| Crystal | Space group | Case | Functional | Remark | Formation energy per atom [eV per atom] | experimental value |
|---|---|---|---|---|---|---|
| Al5AsTe2Se2 | Immm | - | HSE06 | - | -0.4 | - |
| WTaS2Se2 | R3m | - | r2SCAN+rVV10 | doubtful: it includes the strain energy of another functional's geometry | -0.9 | - |
| Zn2HfO4 | Pbam | - | PBEsol | - | -2.3 | - |
| AgYSSe | P21 | - | PBEsol | - | -1.3 | - |
| MoSSe | Pmma | - | r2SCAN+D3(BJ) | - | -0.9 | - |
| SnB2O3F2 | P31m | - | rVV10 | - | -2.5 | - |
| SnInPd5Ni | Amm2 | - | MACE-MPA-0 (machine-learned potential) | - | -0.4 | - |
| PtNi7Ba4P12 | P-1 | - | r2SCAN | doubtful: it includes the strain energy of another functional's geometry | -0.8 | - |
| ScHf2N3 | P-3m1 | - | mBEEF | doubtful: it includes the strain energy of another functional's geometry | -2.0 | - |
| IrRuRh4Ni2Al8 | Imm2 | - | optB86b-vdW | doubtful: it includes the strain energy of another functional's geometry | -0.9 | - |
| GaZnMg4 | P4/mmm | - | rMS-RPBEl | doubtful: it includes the strain energy of another functional's geometry | -0.1 | - |
| ScClI2 | C2/m | two-dimensional crystal, 1-layer | r2SCAN+D3(BJ) | - | -1.9 | - |
| V9Te2Se6 | P1 | - | MACE-MPA-0 (machine-learned potential) | - | -0.5 | - |
| Lu2SrF8 | C2/m | - | LDA | doubtful: it includes the strain energy of another functional's geometry | -4.3 | - |
| HfCoFeSi2 | I-4m2 | - | PET-OMat-S (machine-learned potential) | - | -0.7 | - |
| Sr4Pb4Si3Ge | Pm | - | r2SCAN | - | -0.3 | - |
| Sn3PtRu2Mg3 | P-62m | - | r2SCAN+SOC | doubtful: it includes the strain energy of another functional's geometry | -0.3 | - |
| Al4CdSb2As2Se | Pm | - | PBEsol | - | -0.3 | - |
| CaH4SeO6 | C2/c | - | MACE-MPA-0 (machine-learned potential) | - | -1.5 | formation enthalpy = -407.9 kcal/mol (298 K) |
| Sn2Mg2Ca2Ba | R-3m | - | HSE06 | doubtful: it includes the strain energy of another functional's geometry | -0.5 | - |
| CrCoS2Br2 | P21/m | - | r2SCAN+rVV10 | - | -0.9 | - |
| Mg4Pd5Cu | P4/mmm | - | HSE06 | doubtful: it includes the strain energy of another functional's geometry | -0.8 | - |
| In2Zr4N | I41/amd | - | LDA | doubtful: it includes the strain energy of another functional's geometry | -0.9 | - |
| NbGeTe4 | Cmc21 | - | rVV10 | - | -0.2 | - |
| KNa2Sb | Fm-3m | - | MS0 | - | -0.5 | - |
| In3AlGa4Mn4 | Imm2 | - | r2SCAN | not the ground state; doubtful | -0.1 | - |
| GaAl3N2P2 | P3m1 | - | LDA | doubtful: it includes the strain energy of another functional's geometry | -0.6 | - |
| Ti3Fe5RuSi3 | Imm2 | - | WC | doubtful: it includes the strain energy of another functional's geometry | -0.8 | - |
| ZrMgO3 | I4/mcm | - | LDA | doubtful: it includes the strain energy of another functional's geometry | -3.2 | - |
| TiMoGe | Pnma | - | PBEsol | - | -0.5 | - |
| Al2RhIr | Fm-3m | - | BEEF-vdW | doubtful: it includes the strain energy of another functional's geometry | -1.0 | - |
| InZrTe | I4/mmm | - | GAM | doubtful: it includes the strain energy of another functional's geometry | -0.2 | - |